Calculated properties

optB88-vdW//rev-vdW-DF2 predicts that the reaction Ru(C6H6)(chd)* → Ru(C6H6)* + chd* on Ru(0001) precovered with 3.8 NH per nm² (1.59 nm² cell, chd: 1,3-cyclohexadiene) (remark: the same calculation in rev-vdW-DF2 missed its lab check on clean surfaces' barriers; the clean surface's value is doubtful; only an estimate, as no saddle converged; it binds differently on the clean surface) has a change in apparent activation energy relative to the clean surface, both measured from the gas phase of 3.17 eV.

hybrid DFT (HSE06) predicts that the O-Zr pair (O_i–Zr_Hf) in hafnium oxide (Pca21, no. 29) (charge +1, spin 1/2, about C1 symmetry, nucleus: Zr with 8 O at 2.05 to 2.30 Å, part of the defect, 2.2 Å from the atom with the most spin) (remark: this charge is never the stable one; the isotropic part is numerically unsure by about 3 MHz; the electron may be partly the host's own; the isotropic part lacks core polarization) has a smallest-magnitude principal value of the ⁹¹Zr hyperfine tensor of 4.81 MHz, an intermediate-magnitude principal value of the ⁹¹Zr hyperfine tensor of 5.00 MHz and an A(⁹¹Zr) principal value (largest in magnitude) of 5.99 MHz.

G0W0@ωB97X-D3(BJ)//ωB97X-D3(BJ) gives gaseous Cu(MeCp)2 (name: bis(methylcyclopentadienyl)copper) (remark: not checked against measurements) a vertical ionization energy from occupied level 7 (counted from the HOMO, degenerate levels as one) of 9.4 eV, a vertical ionization energy from occupied level 8 (counted from the HOMO, degenerate levels as one) of 10.0 eV, a vertical ionization energy from occupied level 9 (counted from the HOMO, degenerate levels as one) of 10.0 eV, a vertical ionization energy from occupied level 10 (counted from the HOMO, degenerate levels as one) of 10.3 eV, a vertical ionization energy from occupied level 11 (counted from the HOMO, degenerate levels as one) of 10.3 eV and a vertical ionization energy from occupied level 12 (counted from the HOMO, degenerate levels as one) of 10.5 eV.

HSE06 ΔSCF on r²SCAN geometries gives an O atom (neighbours In at 2.09 Å (which has 6 O), In at 2.19 Å (6 O), In at 2.25 Å (5 O); 2.56 Å from the defect) at interstitial H (charge -1; as H on metal; nearest metals In at 1.8 Å, In at 1.9 Å, Zn at 2.6 Å, In at 3.2 Å and Zn at 3.5 Å) in amorphous In-Zn oxide (In:Zn = 2:1) (remark: not checked against measurements; a learned potential made the glass; usually not the lowest form at this charge; without the cell's charged background, about 0.2 eV higher per unit of positive charge) an O 1s core-level binding energy shift relative to the O average in the defect-free film of -1.04 eV.